Calculated properties

r²SCAN run on sodium manganese trifluoride (space group #1) finished: maximum magnetic moment on an individual atom = 4.20 μB, net magnetization = 0.59 T, E(lowest non-FM order) − E(FM) = -11 meV per magnetic atom